At the SCAN+rVV10 level, cubic Cs2NaNF6 (No. 225) (pressure: 3 GPa) shows an electron effective mass of 1.51 m_e.

At the HSE06 level, trigonal Sr3ZrTi2O9 (No. 164) shows an electron effective mass of 0.59 m_e.

According to GLLB-SC, CO2-III (Cmce) (+1.2% uniaxial strain along [100]) has an electron effective mass of 0.76 m_e.

According to r²SCAN+D3(BJ), triclinic C5H3BrN2Se2 (No. 1) (pressure: 4 GPa) has an electron effective mass of 0.87 m_e.

According to TASK, trigonal InSeBr (No. 156) has an electron effective mass of 0.68 m_e.

At the SCAN level, cubic LiLuNiSi (No. 216) shows an electron effective mass of 0.63 m_e.

At the r²SCAN+D3(BJ) level, C2H5O3Re (P21/c) (at 6 GPa) (remark: doubtful) shows an electron effective mass of 2.60 m_e.

At the r²SCAN+D3(BJ)-ATM level, C6H2Br2N2O (P212121) (at 2 GPa) shows an electron effective mass of 3.39 m_e.

According to r2SCAN, orthorhombic BeCd2SeTe2 (No. 44) (constrained to the BeZn2SeTe2 lattice) has an electron effective mass of 0.39 m_e.

At the HSE06+D3(BJ) level, orthorhombic CSe2 (No. 64) (pressure: 3 GPa) shows an electron effective mass of 0.68 m_e.

At the r2SCAN level, monoclinic GaSb2Se (No. 12) shows an electron effective mass of 0.45 m_e.

According to rVV10, monoclinic C14H8Se2 (No. 14) (ε_biax = +2% in the (100) plane, all other strains zero) has an electron effective mass of 2.15 m_e.